DFT results

Si (110) surface, 7.7 Å thick hydrogen-passivated film; WC; IP: 4.74 eV
D019 SnNi₃ (0001) surface, 6.3-Å-thick slab; GGA-PBEsol; surface formation energy: 1.68 J/m2
GeCSi6 (space group Cm), (010) surface, 3.7 Å film; GGA-PBE; CBM depth below vacuum: 4.36 eV
orthorhombic MoW₂NbSe₈ (space group Pmm2, orthorhombic), Sb substitutional on W (SbW) (site 2 of 2), site fraction 1/4; GGA-PBE (remark: doubtful: it includes the strain energy of another functional's geometry); substitution energy: 3.35 eV